Computed values

monoclinic GdCl2 in P2/c was studied in r²SCAN+rVV10, where its net magnetic moment equals 0.00 μB/atom.